First-principles data

compound	symmetry	functional	result
Ba2 O5 Sc2	No. 123	DFT-HSE06	theoretical bandgap energy 2.95 eV
C4H18Cl3GdN6O8	No. 15	r²SCAN+rVV10	m*_DOS (electrons) 15 m_e; NC (300 K) 1.4e+21 cm^-3; energy separation to the next conduction band of the same spin 0.00 eV; energy of the opposite-spin conduction band minimum above the CBM 0.42 eV; effective mass (holes) 18 m_e; valence-band density-of-states effective mass 14 m_e
Bi1 O6 Os1 Sr1	No. 163	DFT-r2SCAN	partial DOS of Sr 4d states at EF per eV and Sr atom 0.079; partial DOS of Bi 6s states at EF per eV and Bi atom 0.007; partial DOS of Bi 6p states at EF per eV and Bi atom 0.12; partial DOS of Os 5d states at EF per eV and Os atom 1.84; partial DOS of O 2p states at EF per eV and O atom 0.28
VCr2Mn3	P4/mmm	DFT-r2SCAN	V/N 13.9 Å3/atom
Cu1 Mg2 Ni1	No. 225	DFT-r2SCAN	optical reflectivity R at 450 nm 68 %; optical reflectivity R at 550 nm 67 %; optical reflectivity R at 633 nm 58 %; optical reflectivity R at 650 nm 57 %
Co1 La4 Li1 O8	No. 65	r²SCAN+U	ΔE to next VB (same spin) 0.01 eV
K8CmO6	No. 148	DFT-r2SCAN	theoretical smallest valence-to-conduction band separation at the same k-point 0.05 eV
Hf2 N2 O1	No. 1	DFT-r2SCAN	V/N 12.5 Å3/atom
Fe1 Hf10 Sb5	No. 97	DFT-r2SCAN	N(EF) 0.63 per eV per atom
Cu1 Hg1 Mn2 O6	No. 12	r²SCAN+U	nearest-neighbour bond length d(Mn–O) 1.83 Å; nearest-neighbour bond length d(Cu–O) 1.94 Å; nearest-neighbour bond length d(Hg–O) 2.04 Å
Ca3 Ru1	No. 63	r²SCAN+rVV10	average net Bader charge per Ca atom 1.04 e; average net Bader charge per Ru atom -3.13 e
Fe4 Ni15 Rh1	No. 123	DFT-r2SCAN	3d orbital population per Fe atom (occupied states) 6.6; occupied Fe 3d band centre relative to EF -3.79 eV; 3d orbital population per Ni atom (occupied states) 8.8; occupied Ni 3d band centre relative to EF -2.49 eV; 4d orbital population per Rh atom (occupied states) 8.4; occupied Rh 4d band centre relative to EF -3.20 eV
CdSO3-II	P21/c	DFT-r2SCAN	nearest-neighbour bond length d(S–O) 1.54 Å; nearest-neighbour bond length d(Cd–O) 2.26 Å
Cr1 K2 Pu2 Se6	No. 12	r²SCAN+rVV10	V/N 29.4 Å3/atom
C6H4O2NI	No. 4	r²SCAN+rVV10	EFG tensor eigenvalue Vzz for N -2.38 ×10²¹ V/m²; η of the EFG at N 0.08; abs(CQ) for N 1.18 MHz; highest N NQR frequency 0.907 MHz; EFG tensor eigenvalue Vzz for I 109 ×10²¹ V/m²; η of the EFG at I 0.07
Fe2 Ir3 Zn1	No. 123	DFT-r2SCAN	real part of the dielectric function at 633 nm 11; absorptive part ε2 of the complex permittivity for 633 nm light 29
Cs2 Se8 Sn3 Zn1	No. 19	r²SCAN+rVV10	5p orbital population per Cs atom (occupied states) 6.0; DOS-weighted average of E − E_VBM over occupied Cs 5p states -7.77 eV; 3d orbital population per Zn atom (occupied states) 10; DOS-weighted average of E − E_VBM over occupied Zn 3d states -5.85 eV; 5s orbital population per Sn atom (occupied states) 1.3; DOS-weighted average of E − E_VBM over occupied Sn 5s states -7.67 eV
Ag3 Cl7 Pd1	No. 8	DFT-HSE06	theoretical smallest valence-to-conduction band separation at the same k-point 1.23 eV; theoretical Eg (with SOC) 1.05 eV
O2 Sb2 Sc3	No. 12	DFT-r2SCAN	abs(CQ) for O 0.624 MHz; highest O NQR frequency 0.174 MHz
PaPtCu	P63/mmc	DFT-r2SCAN	3d orbital population per Cu atom (occupied states) 9.6; occupied Cu 3d band centre relative to EF -3.12 eV
Al9 Ca3 Zn2	No. 71	DFT-r2SCAN	imaginary part of the interband dielectric function at 3 eV 18; imaginary part of the interband dielectric function at 5 eV 4.2
SrSbTe2F	P4/nmm	r²SCAN+rVV10	5s orbital population per Sb atom (occupied states) 1.9; DOS-weighted average of E − E_VBM over occupied Sb 5s states -9.26 eV; 5p orbital population per Sb atom (occupied states) 2.7; DOS-weighted average of E − E_VBM over occupied Sb 5p states -3.79 eV; 5s orbital population per Te atom (occupied states) 1.8; DOS-weighted average of E − E_VBM over occupied Te 5s states -10.90 eV
Cl9 Cs3 Hg1 Mg2	No. 164	r²SCAN+rVV10	V/N 26.8 Å3/atom
C4H10Hg2O6P2	No. 14	r²SCAN+rVV10	elastic shear modulus 8.0 GPa; Young's modulus E 22.1 GPa; Poisson ratio 0.39; crystallographic density Dx 4.16 g/cc; hydrostatic bulk modulus 29.2 GPa; AU 20
Hf2 P2 Pd1	No. 194	DFT-r2SCAN	abs. cross section per particle volume (small sphere in water, 400–700 nm) 14 μm²/μm³; abs. cross section per particle volume (small sphere in water, 700–1350 nm) 4.7 μm²/μm³
Ac2 Bi1 N1	No. 129	r²SCAN+rVV10	abs(CQ) for N 0.712 MHz; highest N NQR frequency 0.534 MHz
Ca1 Mn1 O6 Si2	No. 15	r²SCAN+U	ΔE to next VB (same spin) 0.02 eV
Fe1 Ni1 O12 Ta4	No. 65	r²SCAN+U	Bader volume averaged over Ni sites 9.1 Å³; Bader volume averaged over Fe sites 9.4 Å³; Bader volume averaged over Ta sites 8.9 Å³; Bader volume averaged over O sites 12.7 Å³
Ba1 F4	No. 166	DFT-r2SCAN	m*_DOS (electrons) 29 m_e; NC (300 K) 3.9e+21 cm^-3; effective mass (holes) 1.1 m_e; valence-band density-of-states effective mass 13 m_e; hole effective density of states (Nv) at room temperature 1.1e+21 cm^-3; valence-band separation Ev1 − Ev2 0.06 eV
Al7 Au4 La3	No. 12	DFT-r2SCAN	plasma frequency 3.22 eV; rms band velocity at the Fermi level 4.62 ×10⁵ m/s; interconnect figure of merit ρλ 24.0 ×10⁻¹⁶ Ω m²; min. plasma freq. 2.49 eV; maximum plasma frequency 3.98 eV; ρ × λ (best axis) 15.8 ×10⁻¹⁶ Ω m²
C14H20N2NiO8S2	No. 2	DFT-HSE06	theoretical smallest valence-to-conduction band separation at the same k-point 3.99 eV
Tl2AgNbS4	Fddd	r²SCAN with spin–orbit coupling	valence-band spin-splitting energy 0.00 meV; linear-in-k valence-band spin-splitting parameter 0.00 eV Å; spin splitting of the conduction band 0.00 meV; spin-splitting strength α in the conduction band 0.00 eV Å